First-principles data

Formula	Symmetry	Method	Remark	Result	expt.
CdF2(111) [Fm-3m] with a Bi(0001) [R-3m] overlayer	-	r2SCAN+rVV10	-	shortest interatomic distance across the interface 2.90 angstrom; potential step due to the interface dipole -0.832 eV	-
GdNbO4(110) [C2/c] with a BaS3(001) [P-421m] overlayer	-	r2SCAN+rVV10 with HSE06 band edges	4f levels left out	VBO (film relative to the substrate) 1.55 eV; CBO (film relative to the substrate) -1.18 eV	-
Al2Si8C9O	P21	r2SCAN+rVV10	-	K0 213 GPa	-
Fm-3m NaCl(100) on R-3 CaSnO3(0001)	-	r2SCAN+rVV10 with HSE06 band edges	-	VBO (film relative to the substrate) -0.422 eV; CBO (film relative to the substrate) 1.46 eV	-
Fm-3m SnTe(100) on I4/mmm Rb2CaH4(001)	-	r2SCAN+rVV10	-	interfacial work of separation 0.357 J m⁻²; shortest interatomic distance across the interface 2.91 angstrom; potential step due to the interface dipole 1.84 eV	-
GaN(111)B [F-43m] with a CaMg2N2(0001) [P-3m1] overlayer, coincidence cell 3	-	r2SCAN+rVV10	-	interfacial work of separation 2.72 J m⁻²; shortest interatomic distance across the interface 2.00 angstrom; potential step due to the interface dipole -2.59 eV	-
W(110) on Al2O3(0001) (corundum structure)	-	r2SCAN+rVV10 with HSE06 band edges	-	Schottky barrier height for electrons 4.87 eV	W on Al2O3: Schottky barrier for electrons = 3.9 eV (film, STM hot-electron injection)
P42/n Nb3Si(100) on P63/mmc Na3Sb(10-11)	-	r2SCAN+rVV10	-	shortest interatomic distance across the interface 2.75 angstrom; potential step due to the interface dipole 1.87 eV	-
Bi2Ru2O7(111) [Fd-3m] with a TiSe2(0001) [P-3m1] overlayer	-	r2SCAN+rVV10	-	interfacial work of separation 0.853 J m⁻²; shortest interatomic distance across the interface 2.72 angstrom; contact potential difference 1.88 eV	-
CaGa4O7(110) [C2/c] with a NaCl(100) [Fm-3m] overlayer	-	r2SCAN+rVV10 with HSE06 band edges	-	VBO (film relative to the substrate) -0.770 eV; CBO (film relative to the substrate) 1.43 eV	-
Pnma CaZrO3(010) on P4/nmm LaSF(001)	-	r2SCAN+rVV10	-	interfacial work of separation 1.26 J m⁻²; shortest interatomic distance across the interface 2.41 angstrom; potential step due to the interface dipole -1.39 eV	-
MgCl2(0001) [P-3m1] with a Cu(110) [Fm-3m] overlayer	-	r2SCAN+rVV10	this method failed a lab check: work of separation	interfacial work of separation 0.289 J m⁻²	-